Calculated properties

According to PBEsol on r2SCAN+rVV10 geometries, an isolated slab with 6 metal-atom layers built from bulk P21/c HfO2 in the (111) orientation (bare, doped with 1 La for Hf and 1 interstitial H per 49 Å² cell, dopants in the middle layers) (remark: not checked against measurements) has a dopant solution energy (H2O and hexagonal La2O3 consumed, monoclinic HfO2 formed) of 0.853 eV per La and a size of the change in the vacuum-level discontinuity caused by doping of 0.04 eV.